{"compound": "Ca3MgIn", "space_group": "No. 63", "system": "(001)-oriented surface, film 5.4 angstroms in thickness", "method": "r²SCAN", "work function [eV]": 2.93}
{"compound": "Y2Zn2Al", "space_group": "No. 127", "system": "(100)-oriented surface, film 13.8 angstroms in thickness", "method": "GGA-PBEsol", "work function [eV]": 3.02}
{"compound": "Cs2TlMnCl6", "space_group": "No. 225", "system": "(110)-oriented surface, film 14.9 angstroms in thickness", "method": "GGA-PBEsol", "work function [eV]": 5.08}
{"compound": "CoTi2Se4", "space_group": "No. 12", "system": "(110)-oriented surface, film 10.0 angstroms in thickness", "method": "vdW-DF-cx", "work function [eV]": 4.90}
{"compound": "RuSbAs", "space_group": "P21/c", "system": "(001) surface, 11.4 Å film", "method": "GGA-PBEsol", "work function [eV]": 4.62}
{"compound": "Pd4AuSn", "space_group": "No. 12", "system": "(110)-oriented surface, film 3.6 angstroms in thickness", "method": "r2SCAN+D3(BJ)+SOC", "work function [eV]": 4.59}
{"compound": "Sr2CeIrO6", "space_group": "P21/c", "system": "(010) surface, 8.8 Å film", "method": "r²SCAN", "work function [eV]": 4.12}
{"compound": "BaLaNi2As2", "space_group": "P-3m1", "system": "(11-20) surface, 6.2 Å film", "method": "vdW-DF-C09", "work function [eV]": 3.01}
{"compound": "Cu2AlTeSe2", "space_group": "No. 36", "system": "(110)-oriented surface, film 11.9 angstroms in thickness", "method": "r²SCAN", "work function [eV]": 5.43}
{"compound": "GaB2As2Sb", "space_group": "No. 44", "system": "(100)-oriented surface, film 5.3 angstroms in thickness", "method": "r²SCAN", "work function [eV]": 5.09}
{"compound": "La2PtCuGe4", "space_group": "No. 38", "system": "(010)-oriented surface, film 8.7 angstroms in thickness", "method": "N12", "work function [eV]": 3.33}
{"compound": "Hf2TaNbGe2", "space_group": "No. 71", "system": "(001)-oriented surface, film 22.0 angstroms in thickness", "method": "N12", "work function [eV]": 2.94}